Compound & Space group & Case & Theory & Remark & Result \\
\hline
ordered Hf$_{0.5}$Zr$_{0.5}$O$_{2}$ & #7 & Si incorporated on the Hf sublattice next to a H interstitial, polar orthorhombic phase, Hf and Zr in alternate (001) planes, charge +1, C1 symmetry, atom: the defect's Si, with 6 O and 1 H as neighbours & r2SCAN & the structure may be metastable in r2SCAN & on-site force constant (stiffest axis, with all other atoms held) 27.1 eV/Å²; on-site force constant (middle axis, with all other atoms held) 22.8 eV/Å²; on-site force constant (softest axis, with all other atoms held) 19.1 eV/Å² \\
alpha-quartz SiO2 & P3221 & B on Si's site next to S on O's site, charge +2, C1 symmetry, atom: the defect's B, with 3 O as neighbours & r2SCAN & - & on-site force constant (stiffest axis, with all other atoms held) 64.1 eV/Å²; on-site force constant (middle axis, with all other atoms held) 28.0 eV/Å²; on-site force constant (softest axis, with all other atoms held) 13.0 eV/Å² \\
diamond cubic Si & #227 & substitutional C impurity next to a substitutional Sb impurity, charge 0, C3v symmetry, atom: the defect's C, with 3 Si as neighbours & r2SCAN & - & on-site force constant (stiffest axis, with all other atoms held) 17.4 eV/Å²; on-site force constant (middle axis, with all other atoms held) 16.8 eV/Å²; on-site force constant (softest axis, with all other atoms held) 3.34 eV/Å² \\
4H-SiC & - & N interstitial next to an O interstitial, 4H polytype, charge +1, Cs symmetry, atom: the defect's O, with 1 C and 2 Si as neighbours & r2SCAN & - & on-site force constant (stiffest axis, with all other atoms held) 53.9 eV/Å²; on-site force constant (middle axis, with all other atoms held) 26.4 eV/Å²; on-site force constant (softest axis, with all other atoms held) 5.24 eV/Å² \\
sinoite (Si$_{2}$N$_{2}$O) & - & F incorporated on the O sublattice next to a H interstitial, charge -2, C1 symmetry, atom: the defect's F, with 1 Si as neighbours & r2SCAN & the structure may be metastable in r2SCAN & on-site force constant (stiffest axis, with all other atoms held) 15.9 eV/Å²; on-site force constant (middle axis, with all other atoms held) 6.17 eV/Å²; on-site force constant (softest axis, with all other atoms held) 3.74 eV/Å² \\
monoclinic HfO$_{2}$ & - & Al incorporated on the Hf sublattice next to Si incorporated on the Hf sublattice, charge -1, C1 symmetry, atom: the defect's Si, with 4 O as neighbours & r2SCAN & - & on-site force constant (stiffest axis, with all other atoms held) 45.2 eV/Å²; on-site force constant (middle axis, with all other atoms held) 40.6 eV/Å²; on-site force constant (softest axis, with all other atoms held) 28.7 eV/Å² \\
beta-Ga$_{2}$O$_{3}$ & - & Li incorporated on the Ga sublattice next to N incorporated on the O sublattice, charge 0, at a 6-fold site of Ga and a 3-fold site of O, C1 symmetry, atom: the defect's N, with 1 O and 2 Ga as neighbours & r2SCAN & - & on-site force constant (stiffest axis, with all other atoms held) 35.2 eV/Å²; on-site force constant (middle axis, with all other atoms held) 22.1 eV/Å²; on-site force constant (softest axis, with all other atoms held) 6.60 eV/Å² \\
molybdenite (MoS$_{2}$) & #194 & N incorporated on the S sublattice next to a H interstitial, 2H polytype, at the measured lattice, charge 0, C3v symmetry, atom: the defect's N, with 1 H and 3 Mo as neighbours & r2SCAN & - & on-site force constant (stiffest axis, with all other atoms held) 58.4 eV/Å²; on-site force constant (middle axis, with all other atoms held) 16.6 eV/Å²; on-site force constant (softest axis, with all other atoms held) 16.4 eV/Å² \\
sapphire (Al$_{2}$O$_{3}$) & - & Y incorporated on the Al sublattice next to a H interstitial, charge +1, C1 symmetry, atom: the defect's H, with 1 O as neighbours & r2SCAN & - & on-site force constant (stiffest axis, with all other atoms held) 37.1 eV/Å²; on-site force constant (middle axis, with all other atoms held) 5.46 eV/Å²; on-site force constant (softest axis, with all other atoms held) 2.25 eV/Å²; harmonic zero-point energy with H less that with D 91 meV \\
wurtzite GaN & #186 & Li incorporated on the Ga sublattice next to a H interstitial, charge -1, C3v symmetry, atom: the defect's Li, with 1 H, 3 N and 3 Ga as neighbours & r2SCAN & - & on-site force constant (stiffest axis, with all other atoms held) 8.67 eV/Å²; on-site force constant (middle axis, with all other atoms held) 8.51 eV/Å²; on-site force constant (softest axis, with all other atoms held) 3.89 eV/Å² \\
β-Si$_{3}$N$_{4}$ & - & P incorporated on the Si sublattice, charge -1, Cs symmetry, atom: the defect's P, with 3 N as neighbours & r2SCAN & further local modes may be missing & on-site force constant (stiffest axis, with all other atoms held) 31.9 eV/Å²; on-site force constant (middle axis, with all other atoms held) 22.3 eV/Å²; on-site force constant (softest axis, with all other atoms held) 19.4 eV/Å² \\
zinc-blende GaAs & F-43m & B on Ga's site next to interstitial H, charge 0, C3v symmetry, atom: the defect's B, with 1 H and 3 As as neighbours & r2SCAN & - & on-site force constant (stiffest axis, with all other atoms held) 20.9 eV/Å²; on-site force constant (middle axis, with all other atoms held) 11.0 eV/Å²; on-site force constant (softest axis, with all other atoms held) 10.9 eV/Å² \\
rutile SnO2 & P42/mnm & C on O's site, charge +2, C1 symmetry, atom: the defect's C, with 2 O and 1 Sn as neighbours & r2SCAN & - & on-site force constant (stiffest axis, with all other atoms held) 60.2 eV/Å²; on-site force constant (middle axis, with all other atoms held) 49.0 eV/Å²; on-site force constant (softest axis, with all other atoms held) 12.9 eV/Å² \\
cubic Y$_{2}$O$_{3}$ & #206 & H interstitial, charge +1, C1 symmetry, atom: the defect's H, with 1 O and 3 Y as neighbours & r2SCAN & - & on-site force constant (stiffest axis, with all other atoms held) 37.3 eV/Å²; on-site force constant (middle axis, with all other atoms held) 3.68 eV/Å²; on-site force constant (softest axis, with all other atoms held) 2.48 eV/Å²; harmonic zero-point energy with H less that with D 88 meV \\
ZnGaInO$_{4}$ & #10 & Al incorporated on the Ga sublattice next to a vacant O site, Ga and Zn ordered in rows, charge +2, C1 symmetry, atom: the defect's Al, with 4 O as neighbours & r2SCAN & the structure may be metastable in r2SCAN & on-site force constant (stiffest axis, with all other atoms held) 31.9 eV/Å²; on-site force constant (middle axis, with all other atoms held) 29.8 eV/Å²; on-site force constant (softest axis, with all other atoms held) 22.0 eV/Å² \\
h-BN & P63/mmc & N on B's site next to interstitial H, at the measured lattice, charge +1, C3v symmetry, atom: the defect's H, with 1 N as neighbours & r2SCAN & - & on-site force constant (stiffest axis, with all other atoms held) 28.8 eV/Å²; on-site force constant (middle axis, with all other atoms held) 7.97 eV/Å²; on-site force constant (softest axis, with all other atoms held) 7.96 eV/Å²; harmonic zero-point energy with H less that with D 101 meV \\